First-principles data

Within transition-state theory on HSE06-D3(BJ)//r²SCAN+rVV10, the reaction Si-H* + MoCl5 → Si-Cl* + MoHCl4 on α-cristobalite SiO2(101) surface with 4.9 Si-H groups per nm² (1.63 nm² surface unit cell, gas-phase pressure of 10 Pa) (remark: r2SCAN+rVV10 missed its lab check on sticking probabilities) is found to have a log10 of the net rate per site in s⁻¹, ignoring competing reactions (150 °C) of -3.3, a log10 of the net rate per site in s⁻¹, ignoring competing reactions (250 °C) of -2.8, a log10 of the net rate per site in s⁻¹, ignoring competing reactions (350 °C) of -2.5 and a log10 of the net rate per site in s⁻¹, ignoring competing reactions (450 °C) of -2.3. Within transition-state theory on optB88-vdW//r²SCAN+rVV10, the reaction CHO2* + H2 → HCOOH + H* at a full inhibitor layer of HCOOH (bound by HCOOH + NH2* → CHO2* + NH3; 4.3 per nm²) on a-Si3N4 surface bearing 4.3 NH2 groups and 4.3 NH groups per nm² (1.16 nm² surface unit cell, gas-phase pressure of 10 Pa) (remark: r2SCAN+rVV10 missed its lab check on layers' densities and losses; its edge-sharing tetrahedra may be unusually reactive; one patch of a glass that a learned potential made; the loss may only thin the layer; the slab has a lower form) is found to have a log10 of the net rate per site in s⁻¹, ignoring competing reactions (150 °C) of -21.1, a log10 of the net rate per site in s⁻¹, ignoring competing reactions (250 °C) of -16.6, a log10 of the net rate per site in s⁻¹, ignoring competing reactions (350 °C) of -13.5 and a log10 of the net rate per site in s⁻¹, ignoring competing reactions (450 °C) of -11.3. Within transition-state theory on rev-vdW-DF2//r²SCAN+rVV10, the reaction C5HF6O2* + H2O → Hhfac + OH* at a full inhibitor layer of hexafluoroacetylacetone (enol) (bound by Hhfac → C5HO2F6* + ½ H2; 2.5 per nm²) on clean (0001) facet of Ru (1.57 nm² surface unit cell, gas-phase pressure of 10 Pa) (remark: r2SCAN+rVV10 missed its lab check on layers' densities and losses; includes a rearrangement of the surface; the loss may only thin the layer) is found to have a log10 of the net rate per site in s⁻¹, ignoring competing reactions (150 °C) of -3.2, a log10 of the net rate per site in s⁻¹, ignoring competing reactions (250 °C) of -1.2, a log10 of the net rate per site in s⁻¹, ignoring competing reactions (350 °C) of -0.6 and a log10 of the net rate per site in s⁻¹, ignoring competing reactions (450 °C) of -0.5. The reaction Hf(MeCp)2Me(OMe) → C14H19HfO* + H* (by C-H scission; Hf(MeCp)2Me(OMe) = methoxo(methyl)bis(methylcyclopentadienyl)hafnium) at a full inhibitor layer of butylphosphonic acid (bound by BuPO3H2 → PC4H10O3* + ½ H2; 5.4 per nm²) on bare W(110) (1.48 nm² cell, gas at 10 Pa) was studied in transition-state theory on optB88-vdW//r²SCAN+rVV10 (remark: not checked against measurements; from a constrained structure, not a true saddle; the final products' energy is unknown; the inhibitors move aside, over an unknown barrier; with estimated vibrations), where its log10 of the net rate per site in s⁻¹, ignoring competing reactions (150 °C) equals -94.1, its log10 of the net rate per site in s⁻¹, ignoring competing reactions (250 °C) equals -77.0 and its log10 of the net rate per site in s⁻¹, ignoring competing reactions (350 °C) equals -65.3. Within transition-state theory on r²SCAN+rVV10, the reaction O-H* + Mo(NtBu)2(NMe2)2 → O-Mo(NtBu)2(NMe2)* + HNMe2 (Mo(NtBu)2(NMe2)2 = bis(tert-butylimido)bis(dimethylamido)molybdenum) at a full inhibitor layer of ethanol (bound by EtOH + OH* → C2H5O* + H2O; 5.4 per nm²) on amorphous Al2O3 with 7.2 OH per 100 Å² of surface (1.11 nm² surface unit cell, gas-phase pressure of 10 Pa) (remark: not checked against measurements; a surface atom is drawn up, over an unknown barrier; an unconfirmed saddle; crowded by its periodic images; one patch of a glass that a learned potential made; the separated products may be too high; the slab has a lower form; with estimated vibrations) is found to have a log10 of the net rate per site in s⁻¹, ignoring competing reactions (150 °C) of -28.6, a log10 of the net rate per site in s⁻¹, ignoring competing reactions (250 °C) of -24.2 and a log10 of the net rate per site in s⁻¹, ignoring competing reactions (350 °C) of -21.2. The reaction Hf(NMe2)4 → C8H23HfN4* + H* (by C-H scission; Hf(NMe2)4 = tetrakis(dimethylamido)hafnium) at a full inhibitor layer of butylphosphonic acid (bound by BuPO3H2 → PC4H10O3* + ½ H2; 5.9 per nm²), less one molecule per cell, on clean (110) facet of Mo (1.54 nm² surface unit cell, gas-phase pressure of 10 Pa) was studied in transition-state theory on rev-vdW-DF2//r²SCAN+rVV10 (remark: not checked against measurements; a structure isn't fully relaxed; from a constrained structure, not a true saddle; the final products' energy is unknown; the inhibitors move aside, over an unknown barrier; the reference layer relaxed to a lower form; with estimated vibrations), where its log10 of the net rate per site in s⁻¹, ignoring competing reactions (150 °C) equals -88.8, its log10 of the net rate per site in s⁻¹, ignoring competing reactions (250 °C) equals -73.0 and its log10 of the net rate per site in s⁻¹, ignoring competing reactions (350 °C) equals -62.3. Within transition-state theory on optB88-vdW//r²SCAN+rVV10, the reaction MoCl5 → MoCl4* + Cl* at a full inhibitor layer of aniline (bound by aniline + OH* → C6H6N* + H2O; 4.2 per nm²), less one molecule per cell, on amorphous HfO2 with 6.7 OH per 100 Å² of surface (1.19 nm² surface unit cell, gas-phase pressure of 10 Pa) (remark: not checked against measurements; from a constrained structure, not a true saddle; in the adsorbed product the ligand only bridges to the surface; one patch of a glass that a learned potential made; the product can fall back, so it assumes a further step that takes 1 s; with estimated vibrations) is found to have a log10 of the net rate per site in s⁻¹, ignoring competing reactions (250 °C) of -3.3, a log10 of the net rate per site in s⁻¹, ignoring competing reactions (400 °C) of -5.5 and a log10 of the net rate per site in s⁻¹, ignoring competing reactions (550 °C) of -7.0. Within transition-state theory on optB88-vdW//r²SCAN+rVV10, the reaction [C4H7O]* + Ru(dmbd)(CO)3 → [C4H7O]Ru(dmbd)(CO)2* + CO (Ru(dmbd)(CO)3 = tricarbonyl(2,3-dimethylbutadiene)ruthenium) at a full inhibitor layer of butanal (bound by butanal → C4H7O* + ½ H2; 5.6 per nm²) on clean (100)-oriented TiN surface (1.78 nm² surface unit cell, gas-phase pressure of 10 Pa) (remark: not checked against measurements; a spectator ligand has slipped on or left its metal; with estimated vibrations) is found to have a log10 of the net rate per site in s⁻¹, ignoring competing reactions (150 °C) of -30.0, a log10 of the net rate per site in s⁻¹, ignoring competing reactions (250 °C) of -24.9 and a log10 of the net rate per site in s⁻¹, ignoring competing reactions (350 °C) of -21.4.